[DFT (r2SCAN)] AlGa₃As₂Sb₂ (Cmm2, no. 35), neutral Ga_Al defect, 32-atom simulation cell: mean outward shift of the defect site's first shell of neighbours = -0.004 Å, largest shift of a host atom = 0.010 Å
[DFT (r2SCAN)] Ga₃Sc₄Ge (Pmm2, no. 25), neutral Ge_Sc defect (next to 6 Ga and 1 Ge), 32-atom simulation cell: mean outward shift of the defect site's first shell of neighbours = 0.059 Å, largest shift of a host atom = 0.130 Å
[DFT (r2SCAN)] ZrHf₂Co₆Si₆ (C2/m, no. 12), neutral Zr_Hf defect, 30-atom simulation cell: mean outward shift of the defect site's first shell of neighbours = 0.004 Å, largest shift of a host atom = 0.010 Å
[DFT (r2SCAN)] Sr6NbO8 (Fm-3m), neutral O vacancy (6-fold site), 30-atom cell: mean outward shift of the defect site's first shell of neighbours = 0.040 Å, largest shift of a host atom = 0.046 Å
[DFT (r2SCAN)] Sn2Ge5Si9 (P1), neutral Sn vacancy (next to 1 Ge and 3 Si), 32-atom cell: mean outward shift of the defect site's first shell of neighbours = -0.742 Å, largest shift of a host atom = 2.434 Å
[DFT (r2SCAN)] Pt₉TiSc₂ (P4/mmm, no. 123), neutral V_Sc defect, 24-atom simulation cell: mean outward shift of the defect site's first shell of neighbours = -0.038 Å, largest shift of a host atom = 0.131 Å
[DFT (r2SCAN)] AlIn₆As₂Sb₅ (Cm, no. 8), neutral V_In defect (site 5 of 6), 42-atom simulation cell: mean outward shift of the defect site's first shell of neighbours = -0.667 Å, largest shift of a host atom = 2.448 Å
[DFT (r2SCAN)] CoLiPO₄ (C2/c, no. 15), neutral Li_P defect, 42-atom simulation cell: mean outward shift of the defect site's first shell of neighbours = 0.276 Å, largest shift of a host atom = 0.699 Å
[DFT (r2SCAN)] Ag3Al (C2/c), neutral Al-on-Ag antisite (next to 9 Ag and 3 Al), 32-atom cell: mean outward shift of the defect site's first shell of neighbours = -0.024 Å, largest shift of a host atom = 0.102 Å
[DFT (r2SCAN)] Co₃FeY₂Si₄ (P-4m2, no. 115), neutral V_Co defect (site 3 of 3), 40-atom simulation cell: mean outward shift of the defect site's first shell of neighbours = -0.161 Å, largest shift of a host atom = 0.179 Å
[DFT (r2SCAN)] Sr2H2BrI (P4mm), neutral Sr vacancy (site 1 of 2), 24-atom cell: mean outward shift of the defect site's first shell of neighbours = 0.500 Å, largest shift of a host atom = 0.511 Å
[DFT (r2SCAN)] PtNiCu2 (I-4m2), neutral Cu vacancy (site 1 of 2), 32-atom cell: mean outward shift of the defect site's first shell of neighbours = -0.030 Å, largest shift of a host atom = 0.062 Å
[DFT (PBEsol)] SnRuBa₂O₆ (Fm-3m, no. 225), neutral V_O defect, 30-atom simulation cell: mean outward shift of the defect site's first shell of neighbours = -0.047 Å, largest shift of a host atom = 0.175 Å
[DFT (r2SCAN)] Ga₄Zn₃Ca₂Si (P-4m2, no. 115), neutral Ga_Zn defect (4-fold site), 30-atom simulation cell: mean outward shift of the defect site's first shell of neighbours = 0.023 Å, largest shift of a host atom = 0.056 Å
[DFT (r2SCAN)] Cd₈S₆SeTe (R3m, no. 160), neutral V_Cd defect (site 7 of 8), 48-atom simulation cell: mean outward shift of the defect site's first shell of neighbours = -0.056 Å, largest shift of a host atom = 0.294 Å
[r²SCAN+rVV10] PdTa₂Se₆ (C2/m, no. 12), neutral V_Se defect (site 2 of 3), 27-atom simulation cell: mean outward shift of the defect site's first shell of neighbours = -0.017 Å, largest shift of a host atom = 0.334 Å
[DFT (r2SCAN)] Cu₈Y₃Mg (Cm, no. 8), neutral V_Cu defect (site 4 of 4), 36-atom simulation cell: mean outward shift of the defect site's first shell of neighbours = 0.009 Å, largest shift of a host atom = 0.225 Å
[DFT (r2SCAN)] Ga₂MnSbO₈ (Cmmm, no. 65), neutral V_O defect (next to 1 Ga, 1 Mn and 1 Sb), 24-atom simulation cell: mean outward shift of the defect site's first shell of neighbours = 0.214 Å, largest shift of a host atom = 0.284 Å
[DFT (r2SCAN)] Cu₄Ni₃Co (Cmm2, no. 35), neutral Ni_Cu defect (site 3 of 3), 32-atom simulation cell: mean outward shift of the defect site's first shell of neighbours = -0.014 Å, largest shift of a host atom = 0.046 Å
[DFT (r2SCAN)] LaAuS2 (Pmma), neutral Au-on-La antisite, 32-atom cell: mean outward shift of the defect site's first shell of neighbours = -0.060 Å, largest shift of a host atom = 0.469 Å
[DFT (r2SCAN)] ZrHf₂Ba₃O₉ (P-3m1, no. 164), neutral V_O defect (next to 1 Hf and 1 Zr), 45-atom simulation cell: mean outward shift of the defect site's first shell of neighbours = 0.008 Å, largest shift of a host atom = 0.035 Å
[DFT (r2SCAN)] MgScIr4Ga2 (P4/mmm), neutral Ga-on-Mg antisite, 32-atom cell: mean outward shift of the defect site's first shell of neighbours = -0.051 Å, largest shift of a host atom = 0.051 Å
[DFT (PBEsol)] Al₂GdSi₂ (P-3m1, no. 164), neutral V_Al defect, 30-atom simulation cell: mean outward shift of the defect site's first shell of neighbours = -0.002 Å, largest shift of a host atom = 0.147 Å
[DFT (r2SCAN)] NbFeCo4 (F-43m), neutral Nb vacancy, 24-atom cell: mean outward shift of the defect site's first shell of neighbours = -0.053 Å, largest shift of a host atom = 0.091 Å
[DFT (r2SCAN)] Ir₆HfSi₄ (P-6m2, no. 187), neutral Hf_Ir defect (11-fold site), 33-atom simulation cell: mean outward shift of the defect site's first shell of neighbours = 0.045 Å, largest shift of a host atom = 0.201 Å
[DFT (r2SCAN)] ordered Hf₀.₅Zr₀.₅Al₂ (F-43m, no. 216), neutral V_Zr defect, 24-atom simulation cell: mean outward shift of the defect site's first shell of neighbours = 0.011 Å, largest shift of a host atom = 0.043 Å
[DFT (r2SCAN)] WTi₂Si₂ (P4/mbm, no. 127), neutral V_W defect, 30-atom simulation cell: mean outward shift of the defect site's first shell of neighbours = -0.032 Å, largest shift of a host atom = 0.099 Å
[DFT (r2SCAN)] Sc₆GeAs₂Te₃ (P-1, no. 2), neutral V_Sc defect (next to 3 As and 3 Te), 36-atom simulation cell: mean outward shift of the defect site's first shell of neighbours = 0.020 Å, largest shift of a host atom = 0.065 Å
[DFT (r2SCAN)] RhBa₄O₆ (I4/mmm, no. 139), neutral V_O defect (next to 6 Ba), 33-atom simulation cell: mean outward shift of the defect site's first shell of neighbours = 0.130 Å, largest shift of a host atom = 0.216 Å
[DFT (r2SCAN)] Pb3S2Te (P-1), neutral Pb vacancy (next to 3 S and 3 Te), 24-atom cell: mean outward shift of the defect site's first shell of neighbours = 0.052 Å, largest shift of a host atom = 0.216 Å
[DFT (r2SCAN)] HfMnAs₂ (P-3m1, no. 164), neutral V_Hf defect, 32-atom simulation cell: mean outward shift of the defect site's first shell of neighbours = -0.054 Å, largest shift of a host atom = 0.137 Å
[DFT (r2SCAN)] ZnSc₂Y (P4mm, no. 99), neutral V_Sc defect (4-fold site), 32-atom simulation cell: mean outward shift of the defect site's first shell of neighbours = -0.492 Å, largest shift of a host atom = 0.492 Å